Simulation summary

Formula & Space group & System & Functional & Remark & Result \\
\hline
P42/nmc Hf₀.₅Zr₀.₅O₂ containing 1.56% uncompensated V_O per O site & - & film constrained in plane to the (001) net of the polar phase, biaxially strained by 0%, own lowest-energy orientation, alloy modeled by one Hf₁₆Zr₁₆O₆₃ SQS & r2SCAN+rVV10 & - & average Z*_Born(Hf) 5.34 e; average Z*_Born(Zr) 5.26 e; average Z*_Born(O) -2.69 e \\
SiCl₃CH₃* dissociation to SiCl₂CH₃* + Cl* at the (110) surface of tungsten & - & - & rev-vdW-DF2 & not checked against measurements & energy of reaction with all species adsorbed separately -2.43 eV \\
the reaction CHC(CH)CH* → CHCCH* + CH* on Si-terminated hexagonal MoSi2(10-11) & - & - & RPBE//rev-vdW-DF2 & the surface itself rearranges & reaction barrier measured from the adsorbed reactant 1.38 eV \\
a-InGaZnO (In:Ga:Zn = 1:2:1) & - & O atom (neighbours Ga at 1.84 Å (which has 4 O), Ga at 1.92 Å (4 O), Zn at 2.03 Å (4 O); 2.14 Å from the defect) at an O vacancy (charge 0; the missing O was bonded to 1 In, 2 Ga and 1 Zn; nearest metals Ga at 1.6 Å, In at 1.7 Å, Ga at 2.1 Å, Zn at 2.5 Å and Zn at 3.6 Å), broadening of 1 eV, energy axis shifted so the ZnO peak matches experiment & r2SCAN with half a core hole & not checked against measurements; a learned potential made the glass & σ_peak (O K-edge absorption, 1st of 3 peaks) 0.82 Mb; absolute height of the 2nd of 3 peaks in the oxygen K-edge absorption spectrum 0.92 Mb; O K-edge XANES intensity at the top of peak 3 of 3 (as a cross section) 0.65 Mb \\
aqueous-phase reaction of F⁻ with Si(SiH₃)F₂-SiH₃ (Si cluster model) that breaks the Si-Si bond & - & 3 additional explicit H₂O, etchant at 1 mol L⁻¹, associative reaction path & DLPNO-CCSD(T)/CBS//B3LYP-D4 plus ωB97M-V/SMD solvation & this method missed its lab check & G(reactant complex) − G(separated reactants) at 25 °C 35.2 kJ/mol; ΔG of the first intermediate (adduct) vs. separated reactants at 25 °C -2.3 kJ/mol; free energy of intermediate 2, with the bond cleaved and a new group on the centre, relative to the isolated reactants at 25 °C 52.1 kJ/mol; ΔG‡ of TS3 for Si–O formation with H transfer at 25 °C, measured from the separated reactants 56.4 kJ/mol; Gibbs energy ΔG of the post-reactive complex relative to the reactants at infinite separation (25 °C) -119.4 kJ/mol \\
a-InGaZnO₄ (low density, 4.75 g/cc) & - & In atom (bonded to 5 O at 2.08 to 2.31 Å), defect-free, melt-quenched sample 4 & HSE06 on r2SCAN geometries & such values missed their lab check, which had only other elements; a learned potential made the glass & nuclear quadrupole interaction constant C_Q(¹¹⁵In) 302 MHz \\
substitutional Ta impurity at a lattice site 4.6 Å beneath the (111) surface of Pt & - & - & r2SCAN+rVV10 on rescaled rev-vdW-DF2 geometries & the same calculation in rev-vdW-DF2 missed its lab check on pure metals & Ta_Pt defect formation energy with chemical potentials from solid Ta and solid Pt -3.85 eV \\
Cu(100), with half a layer of Cl in fourfold hollows (c(2×2)) & - & (dimethylamino)trimethylsilane adsorbed, slab cell with a surface area of 1.01 nm² & transition-state theory on rev-vdW-DF2//r2SCAN+rVV10 & not checked against measurements & Ea(molecular desorption, 250 °C) in the Arrhenius rate law 0.45 eV; 150 °C rate constant for desorption as the intact molecule, as log10(k/s⁻¹) 11.5; 250 °C rate constant for desorption as the intact molecule, as log10(k/s⁻¹) 12.6 \\
HfZrO4 & P21 & C on Zr's site, an ordered alloy, with the pure elements as reservoirs & rev-vdW-DF2 with HSE06 band edges & not checked against measurements & E_form (EF at midgap) 8.81 eV; favoured charge state with the Fermi energy at the middle of the band gap 0.00 e \\
hexagonal NbRh₃ & P6₃/mmc & r2SCAN-optimized geometry & LAK + Boltzmann transport with a constant mean free path & the same calculation in r2SCAN missed its lab check; may not be converged & ordinary RH at 295 K (H ∥ a, low-field limit, negative if electron-like) 1.22 ×10⁻¹⁰ m³/C; low-field ordinary Hall coefficient RH at 295 K for B ∥ c 3.02 ×10⁻¹⁰ m³/C; orientationally averaged weak-field ordinary Hall coefficient at 295 K 1.82 ×10⁻¹⁰ m³/C \\
the reaction MoO2I2* → MoO2I* + I* on Si-terminated Mo3Si(110) & - & - & RPBE//rev-vdW-DF2 & it probably has a faster way to split & reaction barrier measured from the adsorbed reactant 0.32 eV; apparent activation barrier, referenced to the gas-phase reactant -1.46 eV \\
gaseous SnF(NH2) & - & name: amidofluorotin & ωB97M-V without VV10//ωB97X-D3(BJ) & - & dipole moment 2.93 D \\
LuCoGa5 & P4/mmm & r2SCAN structure & PBEsol + Boltzmann transport with a constant mean free path & the same calculation in r2SCAN missed its lab check; the mean Hall coefficient's sign depends on the scattering that is assumed & ordinary RH at 295 K (H ∥ a, low-field limit, negative if electron-like) 1.77 ×10⁻¹⁰ m³/C; low-field ordinary Hall coefficient RH at 295 K for B ∥ c -2.32 ×10⁻¹⁰ m³/C; orientationally averaged weak-field ordinary Hall coefficient at 295 K 0.407 ×10⁻¹⁰ m³/C \\
HCl adsorbed on bare monoclinic ZrO2(001) & - & coverage 0.93 per nm², reacted: split into Cl (on Zr) and H (on O), 1 Cl-H bond opened & r2SCAN+rVV10 & not checked against measurements; the surface is metastable, as it has a lower form & energy of reactive adsorption from the gas phase, negative for exothermic adsorption -2.91 eV \\
H-passivated Si(001)-(2×1) & - & reaction PH3(g) + H* → PH2* + H2(g) (exchange with a surface group; the two bonds swap partners) at a surface Si atom, lateral cell area of 2.36 nm² & HSE06-D3(BJ)//r2SCAN+rVV10 & not checked against measurements & forward reaction barrier from the adsorbed state 2.17 eV; relative energy of the transition state (zero = separated reactants) 1.86 eV; backward barrier from the adsorbed products 2.27 eV; max(Ej − Ei) over all states i and later states j of the reaction path, including the desorbed state 2.17 eV \\
zinc-blende SiGe & F-43m & vacancy on the silicon sublattice adjacent to an interstitial fluorine atom, ordered alloy, total magnetic moment 0 μB for q = +1 and 1 μB for q = 0 & HISS & the same atoms are lower as another defect; one vibration describes it poorly; from an extrapolated curve; such barriers missed their lab check, and real ones can be far lower & classical electron-capture energy barrier from the crossing of the configuration-coordinate curves, initial charge +1 0.74 eV \\
gas-phase reaction WCl3(NH2)3 → WCl2(NH2)3 + Cl & - & - & ωB97M-V//PBE0-D3(BJ) & - & reaction enthalpy for bond cleavage at 298 K 210.1 kJ/mol; Gibbs energy change on reaction at 298 K and 1 bar 167 kJ/mol; Gibbs energy change on reaction at 500 K and 1 bar 138 kJ/mol; Gibbs energy change on reaction at 700 K and 1 bar 108 kJ/mol \\
amorphous In-Ga oxide (In:Ga = 2:1) & - & O atom (bonded to 2 In and 1 Ga; 3.93 Å from the defect) at interstitial H (charge +1; as a hydroxyl; nearest metals In at 2.6 Å, In at 2.6 Å, In at 2.9 Å, In at 3.2 Å and Ga at 3.4 Å) & r2SCAN & such values missed their lab check; a learned potential made the glass & oxygen-17 quadrupolar coupling C_Q 3.51 MHz; η (EFG) 0.47 \\
isolated Ne⁰–Pb⁰ atom pair & - & lowest-energy state found, zero impact parameter, as a function of c.m. collision energy & scalar-relativistic MP2 & not checked against measurements & turning-point distance for a collision energy of 300 eV 0.770 Å; turning-point distance for a collision energy of 1000 eV 0.540 Å; turning-point distance for a collision energy of 3000 eV 0.3689 Å \\
clean α-Al₂O₃(0001) & - & etch step Cl2(g) → Cl (on 1 Al) + Cl (on 1 O) (Cl2 breaking its Cl-Cl bond), A = 1.37 nm² per surface cell & r2SCAN+rVV10 & not checked against measurements & initial-state adsorption energy E_ads (negative values indicate binding) -0.67 eV; reaction energy with the separated reactants as the zero of energy -0.96 eV \\
ligand substitution [Bi(H₂O)₈]³⁺ + HO₂⁻ → [Bi(H₂O₂)(OH)(H₂O)₄]²⁺ + 3 H₂O in water & - & ligand, in any protonation state: peroxide & ωB97M-V/SMD//B3LYP-D4 with 12 explicit outer waters plus a DLPNO-CCSD(T) correction found without them & the same calculation in ωB97M-V/SMD missed its lab check; the method's mean absolute error on like measurements is 2.3 log units & log10 of the association constant at 25 °C 9.4 \\
[AsCl₃](aq) & - & trigonal-pyramidal shape, multiplicity 1 & ωB97M-V/SMD//B3LYP-D4 with no outer waters & - & IAO charge on As 0.95 e; mean partial charge per chlorine ligand in the intrinsic atomic orbital basis -0.32 e \\
polar Pca2₁ HfO₂ containing Yb on 12.5% of cation sites together with compensating O-site vacancies on 3.12% of O sites & - & zero external stress, one Hf₂₈Yb₄O₆₂ SQS supercell, one domain, index 1 for the long axis and 3 for the polar axis, pointing along P relative to fluorite & HSE06 & not checked against measurements & piezoelectric tensor element e33 -0.54 C m⁻²; piezoelectric tensor element e31 -0.39 C m⁻²; piezoelectric tensor element e32 -0.93 C m⁻²; piezoelectric tensor element e15 0.12 C m⁻²; piezoelectric tensor element e24 0.59 C m⁻² \\
gas-phase reaction ScCl2(OH) → ScCl2 + OH & - & - & a collision-limit estimate on r2SCAN-D4//PBE0-D3(BJ) & not checked against measurements & log10 of the upper limit to the high-pressure-limit rate constant (s⁻¹) at 200 °C -40.8; log10 of the upper limit to the high-pressure-limit rate constant (s⁻¹) at 300 °C -30.7; log10 of the upper limit to the high-pressure-limit rate constant (s⁻¹) at 400 °C -23.6 \\